Calculated properties

With LDA, we obtain for InAlSeTe (space group P3m1) (-0.8% biaxial strain in the (0001) plane) a calculated smallest direct gap of 0.342 eV.